Simulation summary

With r2SCAN, we obtain for Rh on Hf's site in monoclinic HfO2 [P21/c] a Bader charge of the Rh atom (defect charge -5) of -0.19 e.